First-principles data

Q: What does MACE-MPA-0+D3(BJ) (machine-learned potential) give for NaAg$_{3}$ZrTe$_{4}$ (sodium silver zirconium telluride) (P$\bar{4}$3m)?
A: The cell volume per atom is 31.3 A^3/atom.

Q: What does DFT-LDA give for the Ta-Zn compound TaZn$_{7}$ (Fm$\bar{3}$m)?
A: The cell volume per atom is 13.7 A^3/atom.